Calculated properties

Compound & Case & Method & Remark & Result \\
\hline
clean β-Si$_{3}$N$_{4}$(0001) surface & band of the C-H stretch of CH3 bonded to Si (the lower in wavenumber of 2 such; one mode per cell) at the reacting site after the step SiMe3(NMe2) → SiMe3* + NMe2*, 1.5 nm² supercell & GGA-PBEsol & not checked against measurements; the product may have lower forms & infrared intensity per cell for polarization perpendicular to the surface 4.8 km/mol \\
Sn interstitial in a-Ti$_{38}$B$_{25}$N$_{37}$ & initial guess: largest voids, structure relaxed, mean across sites & r²SCAN & a learned potential made the glass & Bader effective charge of Sn at the easiest hop's saddle, positive for electron loss 0.15 e; Bader atomic volume of Sn at the saddle point of the lowest-barrier jump 22.3 Å3; Sn magnetic moment at the saddle point of the easiest hop 0 Bohr magnetons; first-neighbor distance of Sn at the saddle of the hop with the lowest activation energy 2.27 angstrom \\